formula & space group & theory & result \\
\hline
N5 Sn2 Ti3 & C2/m & DFT (PBEsol) & D(E) averaged from about 0.2 eV below to about 0.2 eV above E$_{F}$ 0.429 states/eV per atom \\
Br4 Hg1 Li2 & Ama2 & PET-OMAD-S (machine-learned potential) & relative energy vs. I-42m ordering 12.46 meV/atom \\